Calculated properties

bare AlN(101̄0) surface, surface Al atom (bonded to 3 N, and to C of the adsorbate; 0.1 Å above the adsorbate-free surface's top heavy atom; one of 2 alike) beside reacted InMe3 (split into CH3In (on N) and 2 × CH3 (on Al)), adsorption density 1.08 nm⁻² / PBEsol ΔSCF on r²SCAN+rVV10 geometries (remark: its lab check passed, but had no case like this; other products may be lower) / core-level Al 2p3/2 binding-energy shift (relative to the substrate's own line) 0.01 eV
bare a-Al₂O₃, surface Al atom (bonded to 4 O; 2.4 Å below the adsorbate-free surface's top heavy atom) beside reacted HfCl4 (split into Cl3Hf (on Al and O) and Cl (on Al)), adsorption density 0.90 nm⁻² / HSE06 ΔSCF on r²SCAN+rVV10 geometries (remark: its lab check passed, but had no case like this; one small patch, and a learned potential made the glass; other products may be lower) / core-level Al 2p3/2 binding-energy shift (relative to the substrate's own line) 0.44 eV
(101) face of alpha-cristobalite SiO₂ carrying 4.9 hydroxyls per square nanometre as single silanols, Al atom (bonded to 2 C and Cl, and to O of the surface) of intact adsorbed AlMe2Cl, adsorption density 0.61 nm⁻² / HSE06 ΔSCF on r²SCAN+rVV10 geometries (remark: not checked against measurements) / core-level Al 2p3/2 binding-energy shift (relative to Al bonded to 2 C and Cl in gaseous AlMe2Cl) -1.24 eV
bare RuAl(110) surface, surface Al atom (bonded to 6 Ru and 3 Al, and to O of the adsorbate; 0.1 Å above the adsorbate-free surface's top heavy atom) beside reacted Si(OEt)4 (split into C6H15O3Si (on Al and Ru) and C2H5O (on Al and Ru)), adsorption density 1.00 nm⁻² / r²SCAN ΔSCF on r²SCAN+rVV10 geometries (remark: its lab check passed, but had no case like this; other products may be lower) / core-level Al 2p3/2 binding-energy shift (relative to the substrate's own line) 0.55 eV / initial-state part of the Al 2p3/2 shift (relative to the substrate's own line) 0.54 eV / final-state (screening) part of the Al 2p3/2 shift (relative to the substrate's own line) 0.01 eV
bare NiAl(110), surface Al atom (bonded to 6 Ni and 4 Al, and to I of the adsorbate; 0.1 Å below the adsorbate-free surface's top heavy atom) beside reacted HI (split into I (on Al and Ni) and H (on Ni)), coverage 1.08 per nm² / RPBE ΔSCF on r²SCAN+rVV10 geometries (remark: its lab check passed, but had no case like this; other products may be lower) / core-level Al 2p3/2 binding-energy shift (relative to the substrate's own line) 0.54 eV
pristine CoSi₂(111) terminated by a complete Si–Co–Si triple layer, Al atom (bonded to 3 C, and to Si and Co of the surface) of intact adsorbed AlMe3, adsorption density 0.91 nm⁻² / r²SCAN ΔSCF on r²SCAN+rVV10 geometries (remark: not checked against measurements; at best metastable, as a reacted form is lower) / core-level Al 2p3/2 binding-energy shift (relative to Al bonded to 3 C in gaseous AlMe3, after adding the adsorbate-free surface's work function) -1.54 eV / initial-state part of the Al 2p3/2 shift (relative to Al bonded to 3 C in gaseous AlMe3, after adding the adsorbate-free surface's work function) 1.16 eV / final-state (screening) part of the Al 2p3/2 shift (relative to Al bonded to 3 C in gaseous AlMe3, after adding the adsorbate-free surface's work function) -2.70 eV
bare a-InGaZnO₄, Al atom (in C4H10Al; bonded to 2 C, and to 2 O of the surface) of reacted AlEt3 (split into C4H10Al (on O) and C2H5 (on Ga)), adsorption density 0.86 nm⁻² / HSE06 ΔSCF on r²SCAN+rVV10 geometries (remark: not checked against measurements; one small patch, and a learned potential made the glass; other products may be lower) / core-level Al 2p3/2 binding-energy shift (relative to Al bonded to 3 C in gaseous AlEt3) -0.75 eV
bare TiN(100) surface, Al atom (bonded to O and 2 C, and to N of the surface) of intact adsorbed AlMe2(OiPr), adsorption density 0.86 nm⁻² / RPBE ΔSCF on r²SCAN+rVV10 geometries (remark: not checked against measurements; the hole is probably overscreened in this small cell) / core-level Al 2p3/2 binding-energy shift (relative to Al bonded to O and 2 C in gaseous AlMe2(OiPr), after adding the adsorbate-free surface's work function) -2.93 eV
clean Ru(0001) surface, Al atom (bonded to 3 C, and to 3 Ru of the surface) of intact adsorbed AlEt3, adsorption density 0.99 nm⁻² / r²SCAN ΔSCF on r²SCAN+rVV10 geometries (remark: not checked against measurements; partly dissociated, with a bond stretched by over 18%) / core-level Al 2p3/2 binding-energy shift (relative to Al bonded to 3 C in gaseous AlEt3, after adding the adsorbate-free surface's work function) -1.16 eV / initial-state part of the Al 2p3/2 shift (relative to Al bonded to 3 C in gaseous AlEt3, after adding the adsorbate-free surface's work function) 1.73 eV / final-state (screening) part of the Al 2p3/2 shift (relative to Al bonded to 3 C in gaseous AlEt3, after adding the adsorbate-free surface's work function) -2.89 eV